First-principles data

With PBEsol on HSE06 geometries, we obtain for an Al atom occupying a Si lattice site in α-quartz silica (charge 0, spin 1/2, about C1 symmetry, nucleus: O with 1 Si at 1.60 Å and 1 Al at 1.71 Å, 2.67 Å from the atom with the most spin) (remark: HSE06, which gave the structure, may spread the hole too far) a ¹⁷O A_iso of -9.32 MHz, an anisotropic ¹⁷O hyperfine coupling constant b (A∥ = a + 2b) of -26.0 MHz and a site spin magnetisation (Voronoi-cell integration) of 0.170 electrons.